1. CuZnAs (0001) surface (P-3m1), d_slab = 14.4 Å: WC calculated band gap 0.00 eV
2. WFePt2 (110) surface (P4/mmm), d_slab = 7.7 Å: HSEsol calculated band gap 0.00 eV
3. Zr2Ta3Ge4 (010) surface (P21/c), d_slab = 13.9 Å: optB86b-vdW work function 3.88 eV
4. Pd2Pt2SiGe (Imma): DFT (r2SCAN) ΔEf -0.56 eV per atom
5. Ti4C2PSe (P-6m2), B_C center, on 1 of 8 sublattice sites: DFT (r2SCAN) near-Fermi-level density of states (DOS, window half-width ≈ 0.4 eV) 0.428 states/eV per atom
6. Bi3SbSTe5 (Cm): DFT (LDA) calculated HOMO-LUMO gap 0.185 eV
7. KNCO (11-20) surface (R3m), d_slab = 8.3 Å: DFT (r2SCAN) calculated band gap 4.87 eV
8. Sr2RhZn (11-20) surface (R3m), d_slab = 6.5 Å: hybrid DFT (HSE06) (remark: doubtful) near-Fermi-level density of states (DOS, window half-width ≈ 0.2 eV) 0.525 states/eV per atom
9. LaIrPdGa2 (P4/nmm), Va_Pd⁰ center, 30-atom supercell: hybrid DFT (HSE06) near-Fermi-level density of states (DOS, window half-width ≈ 0.4 eV) 0.541 states/eV per atom
10. Ca3Ni2Sn4 (C2/m), Al substituting for Sn (9-fold site), 1 in 16: DFT-PBEsol near-Fermi-level density of states (DOS, window half-width ≈ 0.4 eV) 0.524 states/eV per atom
11. Pb5SnS5Te (P3m1), Sn_Pb⁰ center (site 5 of 5), 36-atom supercell: M05-2X calculated largest energy gap near the Fermi level 1.955 eV, calculated HOMO-LUMO gap 1.955 eV
12. ZnCN2 (R-3m), (11-20) surface, 9.7 Å film: DFT (r2SCAN) ionization potential 5.68 eV
13. TiMn3Ir2Al2 (P-4m2), Co_Mn center (14-fold site), on 1 of 12 sublattice sites: hybrid DFT (HSE06) near-Fermi-level density of states (DOS, window half-width ≈ 0.4 eV) 0.345 states/eV per atom, spin polarisation of the electronic states near the Fermi level -2.05 %, net spin magnetization integrated over the cell 45.03 μ_B, maximum local spin moment 4.049 μ_B
14. CsAlSe2 (C2/c): DFT-PBEsol ΔEf -1.17 eV per atom
15. Ta4NbC5 (001) surface (I4/m), d_slab = 6.7 Å: hybrid DFT (HSE06) work function 3.50 eV
16. Zr6C2N (P42/mnm), (001) surface, 10.0 Å film: DFT (r2SCAN) work function 3.05 eV
17. Zr3NbCu2 (P4/mmm), W substituting for Nb, 1 in 4: DFT (r2SCAN) near-Fermi-level density of states (DOS, window half-width ≈ 0.4 eV) 1.083 states/eV per atom
18. URuSn (P31m), Va_Sn⁰ center, 27-atom supercell: PBEsol+D3(BJ)-ATM near-Fermi-level density of states (DOS, window half-width ≈ 0.4 eV) 1.918 states/eV per atom, spin polarisation of the electronic states near the Fermi level 51.62 %, net spin magnetization integrated over the cell 11.67 μ_B, maximum local spin moment 1.510 μ_B
19. Hf4FeSi (P4/mcc): SevenNet-l3i5 (machine-learned potential) elastic constant C44 29.42 GPa, Poisson's ratio (Hill) 0.417, longitudinal acoustic velocity (polycrystalline average) 3.801 km/s, transverse elastic wave velocity in the polycrystal 1.435 km/s, θD from the mean sound velocity 183.0 K
20. Co4ZnGa3 (P4/mmm): DFT-PBEsol elastic constant C33 281.8 GPa, elastic constant C44 129.3 GPa, Poisson's ratio (Hill) 0.289, longitudinal acoustic velocity (polycrystalline average) 5.928 km/s, transverse elastic wave velocity in the polycrystal 3.227 km/s, θD from the mean sound velocity 476.2 K
21. Rb4CdZnSn2 (C2/m): hybrid DFT (HSE06) calculated largest energy gap near the Fermi level 0.611 eV, calculated HOMO-LUMO gap 0.611 eV
22. Sr9In3O2 (P-3m1): DFT (r2SCAN) lattice constant a 7.484 angstrom, lattice constant c 9.160 angstrom
23. Pt2PdTeSe5 (Cm): r²SCAN+D3(BJ) ΔEf -0.39 eV per atom
24. ScHf2Zn9, slab cut parallel to the (100) plane, ~8 Å thick, indexed on the ordered crystal's axes, outermost Zn replaced by Ga: DFT-PBEsol near-Fermi-level density of states (DOS, window half-width ≈ 0.2 eV) 0.806 states/eV per atom
25. ZrPtSe2Te2 (P3m1), Va_Zr⁰ center (next to 6 Se), 36-atom supercell, elemental reference states: hybrid DFT (HSE06) (remark: doubtful: it includes the strain energy of another functional's geometry) E_f 6.92 eV
26. Ti4RhAg (110) surface (P4/mmm), d_slab = 6.4 Å: HISS near-Fermi-level density of states (DOS, window half-width ≈ 0.2 eV) 0.642 states/eV per atom
27. Sc4Ru3Fe (I4/mmm): DFT-PBEsol near-Fermi-level density of states (DOS, window half-width ≈ 0.2 eV) 1.150 states/eV per atom, spin polarisation of the electronic states near the Fermi level -52.49 %, Hill-averaged shear modulus GH 52.07 GPa, E_VRH 138.4 GPa, elastic constant C11 196.9 GPa, elastic constant C12 111.0 GPa
28. HfZr2NbS8 (C2/m): MS1 near-Fermi-level density of states (DOS, window half-width ≈ 0.4 eV) 0.312 states/eV per atom
29. TaRu3Ge2 (P4/mmm), (101) surface, 11.4 Å film: hybrid DFT (HSE06) near-Fermi-level density of states (DOS, window half-width ≈ 0.2 eV) 0.330 states/eV per atom
30. FrTl2F7 (Cmmm), neutral H interstitial, 30-atom cell: DFT (r2SCAN) net spin magnetization integrated over the cell 1 μ_B
31. TiNbMo2 (Fm-3m), Ti_Nb⁰ center, 32-atom supercell, elemental reference states: DFT-PBEsol E_f 0.20 eV
32. MgNiSi (I4/mmm), Ge substituting for Si, 1 in 10: mBEEF near-Fermi-level density of states (DOS, window half-width ≈ 0.4 eV) 0.484 states/eV per atom